First-principles data

free pair of neutral fluorine and yttrium atoms, lab energies for Y on stationary F, classical scattering off the repulsive wall of the lowest electronic state found by scalar-relativistic r2SCAN (remark: not checked against measurements) -> nuclear stopping cross-section ε_n at an incident energy of 568 eV 451 eV Å², nuclear stopping cross-section ε_n at an incident energy of 1704 eV 825 eV Å², nuclear stopping cross-section ε_n at an incident energy of 5680 eV 1370 eV Å², nuclear stopping cross-section ε_n at an incident energy of 17039 eV 1850 eV Å²
free pair of neutral rubidium and iridium atoms, lab energies for Rb on stationary Ir, classical scattering off the repulsive wall of the lowest electronic state found by scalar-relativistic r2SCAN (remark: not checked against measurements) -> nuclear stopping cross-section ε_n at an incident energy of 144 eV 303 eV Å², nuclear stopping cross-section ε_n at an incident energy of 433 eV 602 eV Å², nuclear stopping cross-section ε_n at an incident energy of 1445 eV 1160 eV Å², nuclear stopping cross-section ε_n at an incident energy of 4334 eV 1920 eV Å²